First-principles data

The band of the C-Si stretch of SiH2 bonded to C and Cl (mixed with the skeletal bend at C bonded to four Si; one mode per cell) at the reacting site after the step SiH2Cl2(g) → SiH2Cl* + Cl* (at the two atoms of one dimer (bare Si and bare C)) on otherwise hydrogen-saturated 2×1 silicon (001) surface (2.4 nm² surface cell) was studied in DFT-PBEsol (remark: the product may have lower forms), where its harm. freq. equals 769 cm⁻¹.
Within r2SCAN on HSE06 geometries, copper at an interstitial site in α-aluminium oxide (No. 167) (charge +3, spin 1, about S6 symmetry, nucleus: O with 4 Al at 1.91 to 2.12 Å and 1 Cu at 1.92 Å, 1.92 Å from the atom with the most spin, mean of 6 alike) is found to have a ¹⁷O nuclear quadrupole coupling e²Qq/h of -3.39 MHz and a Voronoi spin population of the atom of 0.159 electrons.
The reaction Zr(HCOO)* + 3 F* → Zr vacancy + ZrF3(HCOO)(g) at a top Zr atom (originally bonded to already come out onto the surface, 6.4 Å from its site, and has 6 F) on fluorinated monoclinic ZrO2(-111), with 18.0 F per nm² (in a rebuilt form of the surface, 1.33 nm² cell) was studied in HSE06-D3(BJ)//r2SCAN+rVV10 (remark: not checked against measurements; includes a rearrangement of the surface; the surface has many rebuilt forms, and lower ones may exist; the surface is metastable, as it has a lower form), where its energy cost of releasing the etch product from the surface into the gas phase equals 3.04 eV.
The complex formed by a substitutional aluminum impurity at the hafnium site and the oxygen vacancy in ordered Hf0.5Zr0.5O2 (No. 7) (polar orthorhombic phase, Hf and Zr in alternate (001) planes, charge +2, spin 1/2, on the O site with 2 Hf and 2 Zr at a mean 2.19 Å, about C1 symmetry, nucleus: Zr with 6 O at 2.01 to 2.23 Å, 3.22 Å from the atom with the most spin) was studied in DFT-HSE06 (remark: the isotropic part is numerically unsure by about 3 MHz; the isotropic part lacks core polarization), where its smallest-magnitude principal value of the ⁹¹Zr hyperfine tensor equals 2.91 MHz, its intermediate-magnitude principal value of the ⁹¹Zr hyperfine tensor equals 3.04 MHz and its largest-magnitude principal value of the ⁹¹Zr hyperfine tensor equals 3.60 MHz.
Within B3LYP-D4/C-PCM, the first intermediate in the aqueous cleavage of the Si-Si bond of Si(OH)2-Si on an edge of a ten-atom cage cut from silicon and capped with H, as on a (100) face (a cluster model of silicon) by OH⁻ (3 further explicit waters, etchant at 1 mol/L, associative path; at this point: adduct) is found to have a Si–Si(leaving group) distance of 2.385 angstrom.
Within r2SCAN + T-matrix and Boltzmann transport, Cl on C's site in 3C-SiC (F-43m) (charge +1, no free-carrier scattering) (remark: this method missed its lab check on dopants that give free carriers; the defect's scattering is probably a little low; may not be converged in the phonon mesh) is found to have a defect concentration giving ΔκL/κL,0 = −10% at 300 K of 3.3e+18 cm^-3 and a defect concentration giving ΔκL/κL,0 = −50% at 300 K of 7.9e+19 cm^-3.
A neutral Al atom on Si's site in clean Sb-terminated Si(001)-(2×1) (2.36 nm² supercell) was studied in HSE06-D3(BJ)//r2SCAN+rVV10 (remark: r2SCAN+rVV10 missed its lab check; its electronic state is in doubt), where its E_seg, 9th → 2nd layer (negative if favorable) equals -0.55 eV, its segregation energy from layer 9 to layer 3 (between dimer rows), negative if favorable equals -0.33 eV, its segregation energy from the ninth to the fourth atomic layer (between the dimer rows), negative if favourable equals -0.18 eV, its energy change on moving the atom from the ninth to the fourth layer, beneath a dimer row equals 0.07 eV and its layer-9-to-layer-6 segregation energy, negative values favour segregation equals -0.03 eV.
the gas-phase reaction CH3NH2 → CH2NH2 + H was studied in a collision-limit estimate on r2SCAN-D4//PBE0-D3(BJ) with Lindemann falloff (remark: not checked against measurements), where its decadic logarithm of the maximum rate coefficient in s⁻¹ at 300 °C in 100 Pa of N2 equals -17.6.